Simulation summary

Within DFT (r2SCAN), an O atom (bonded to 2 Ga and 1 Zn; 3.58 Å from the defect) at an O vacancy (charge +2; the missing O was bonded to 3 In and 1 Zn; nearest metals In at 1.8 Å, Zn at 2.2 Å, In at 2.4 Å, In at 2.6 Å and Zn at 3.3 Å) in amorphous InGaZnO4 (cooled at 270 K/ps) (remark: not checked against measurements; a learned potential made the glass; includes a lasting rearrangement of the glass; without the cell's charged background, about 0.2 eV higher per unit of positive charge; with the core hole its sign may differ) is found to have a ΔEB(O 1s, initial state) with respect to the pristine-film O average of 0.27 eV and an O 1s binding energy shift in the initial-state approximation, relative to the same atom without the defect of 0.09 eV.